Calculated properties

gas-phase ion-pair formation e⁻ + SiH2(OtBu) → SiH(OtBu)⁺ + H⁻ + e⁻ / CCSD(T)//ωB97X-D3(BJ) (remark: not checked against measurements) / thermochemical threshold energy at 0 K: 9.68 eV
gas-phase ion-pair process e⁻ + C2H3Cl → CHCl⁺ + CH2⁻ + e⁻, parent molecule: chloroethylene / PBE0-D3(BJ)//ωB97X-D3(BJ) (remark: not checked against measurements) / thermochemical threshold energy at 0 K: 15.53 eV
InH⁻ + NH2 channel of dissociative attachment to InH(NH2) in the gas phase / ωB97M-V//ωB97X-D3(BJ) (remark: not checked against measurements) / thermochemical threshold energy at 0 K: 1.39 eV
gas-phase dissociative ionization e⁻ + MgCl(OMe) → MgCl⁺ + OCH3 + 2 e⁻ / CCSD(T)//ωB97X-D3(BJ) (remark: not checked against measurements) / thermochemical threshold energy at 0 K: 11.86 eV